First-principles data

Crystal; Symmetry; Case; Theory; Specific surface energy [J m-2]
Na₂UO₂(BO₃); Cmcm, #63; (100) surface, outermost layer Na (out of NaO), subsurface O (out of NaO) and UO₃B; r²SCAN+U; 0.7
Ba₆PdCu(0001) surface; P-31c, #163; outermost layer half a layer of Cu, subsurface 3 Ba; r2SCAN meta-GGA; 0.4